Calculated properties

tetragonal CeCoAs2 (No. 129) / DFT-PBEsol / density 7.989 g/cm³ / mean nearest-neighbour (NN) spacing 2.604 Å / unit-cell edge length a 3.902 Å / c 9.528 Å / mean bond length between the Co site and its 8 nearest neighbours 2.548 Å
MnO (Cm), at 6 GPa / PBEsol+DMFT / largest long-lived d-shell local moment in the paramagnetic state 4.788 μB / largest equal-time local magnetic moment of any d shell 4.810 μB